First-principles data

Formula	Symmetry	Functional	Calculated bandgap energy [eV]
SnSi5Ge6	Pmm2	r2SCAN meta-GGA	0.4